First-principles data

- Na2Ra2UO2S4 [P-1]: DFT-r2SCAN volume per atom 24 Å3/atom